Calculated properties

| Compound | Symmetry | Theory | Bulk modulus [GPa] |
|---|---|---|---|
| monoclinic LiGaTiSiO$_{6}$ | Cm, #8 | DFT-PBEsol | 172 |
| tetragonal Cu$_{2}$WTe$_{4}$ | I-42m, #121 | DFT-r2SCAN | 19 |
| tetragonal Y$_{2}$SbTe$_{3}$ | P-4m2, #115 | r2SCAN+rVV10 | 66 |
| Mg2Be8Se7S3 | P-4m2 | r2SCAN+rVV10 | 78 |